DFT results

| compound | space group | system | functional | remark | result | experiment |
|---|---|---|---|---|---|---|
| HfTi₂ | P-3m1 | neutral Ti vacancy (V_{Ti}) (next to 12 Ti), supercell of 24 atoms, under titanium-rich conditions | GGA-PBEsol | - | formation energy 2.17 eV | - |
| ZrW₂TiSi₄ | Pmm2 | Bi at the Si position (Bi_{Si}) (next to 6 Si, 1 Ti, 3 W and 2 Zr), 1/16 substitution | LDA | - | density of states within about 0.4 eV of the Fermi energy 0.594 states/eV per atom | - |
| BaSrTi2O6 | R3m | - | revPBE | - | computed E_g 2.35 eV | Ba0.5Sr0.5TiO3 (alloy, Pm-3m): optical gap 3.2 eV (film, spin-coated at 8000 rpm on Si(100), annealed 850 C, reflectance Tauc plot) |
| ScSbSeTe₂ | R3m | 2D form, 2-layer | LDA | doubtful: the gap is so narrow that the bands may be crossed or inverted | computed E_g (direct) 0.112 eV | - |
| vacancy-ordered double perovskite cesium tellurium iodide | - | (1 1 1)-oriented surface, 6.7 Å thin film | GGA-PBEsol | - | EA 4.16 eV | - |
| diamond cubic Si | Fd-3m | neutral Si interstitial, 54-atom cell | r²SCAN | - | computed width of the largest electronic gap close to E_F 0.722 eV; computed energy gap between occupied and unoccupied states 0.000 eV | undoped Si (diamond, Fd-3m): band gap 1.11 eV (298 K) |
| RhCoNi₃ | Imm2 | - | MACE-MPA-0 (machine-learned potential) | - | K_0 216 GPa | - |
| Zn₂PBr | P3m1 | - | PET-MAD-S 1.6+D3(BJ) (machine-learned potential) | - | average volume per atom 23.1 Å3/atom | - |
| B2 cobalt aluminide | Pm-3m | Zn at the Al position (Zn_{Al}), doped with 12.5% zinc | LDA (VWN) | - | density of states within about 0.4 eV of the Fermi energy 0.455 states/eV per atom | - |
| GaAl₃AsSb₃ | R3m | (11-20)-oriented surface, 4.3 Å thin film | GGA-PBE | - | E_vac − E_VBM 5.16 eV | - |
| ordered Sn₀.₁₂₅Si₀.₃₇₅Ge₀.₅ | Amm2 | - | GGA-PBE | - | average volume per atom 23.8 Å3/atom | - |
| ZrPtSi₂ | Pmn2₁ | Cu at the Pt position (Cu_{Pt}), 1/8 substitution | PET-OMAD-S (machine-learned potential) | - | energy of substitution 1.42 eV | - |
| ordered Sc₀.₅In₀.₅N | P3m1 | - | HSE | - | computed width of the largest electronic gap close to E_F 2.340 eV; computed energy gap between occupied and unoccupied states 2.340 eV | - |
| Y₂GeSiO₇ | Cm | Cl at the O position (Cl_{O}) (site 5 of 5), 1/21 substitution | revPBE | - | total spin magnetic moment of the cell 1 Bohr magnetons; maximum site-projected spin moment 0.253 Bohr magnetons | - |
| silica (SiO₂) | P1 | P at the O position (P_{O}) (site 1 of 8), 1/16 substitution | LDA | doubtful: it includes the strain energy of another functional's geometry | energy of substitution 5.95 eV | - |
| MnP-type PdSi | Pnma | (100) surface, 13.9 Å film | GGA-PBE | - | electron work function 4.87 eV | - |
| PtSeTe | P3m1 | neutral Pt-on-Se antisite (Pt_{Se}), 27-atom cell, chemical potentials of the pure elements | PET-OMAD-S (machine-learned potential) | - | formation energy 0.74 eV | - |
| Te₅Se | P2 | (1 0 0)-oriented surface, 17.4 Å thin film | HSE06@PBE | - | EA 4.50 eV | - |
| IrPtSi₂ | P2₁/m | - | GGA-PBEsol | - | formation energy from the elements -0.79 eV/atom | - |
| YSc₂N₃ | I4/mmm | (1 1 0)-oriented surface, 6.9 Å thin film | HSE | - | EA 2.54 eV | - |
| Mg₃Au | P6₃/mmc | Hg at the Au position (Hg_{Au}), 1/8 substitution | GGA-PBEsol | doubtful: it includes the strain energy of another functional's geometry | energy of substitution 0.62 eV | - |
| Fe₂PtNi | Pmmm | (1 1 0)-oriented surface, 4.2 Å thin film | LDA | - | magnetic moment per atom 1.75 μB per atom | - |
| barium sulfide (BaS) | P6₃/mmc | (11-20)-oriented surface, 4.4 Å thin film | r²SCAN | - | surface formation energy 0.54 J m⁻² | - |
| Heusler Co₂MnGa | Fm-3m | neutral Ga-on-Co antisite (Ga_{Co}), 32-atom cell, chemical potentials of the pure elements | GGA-PBEsol | doubtful: it includes the strain energy of another functional's geometry | formation energy 0.49 eV | - |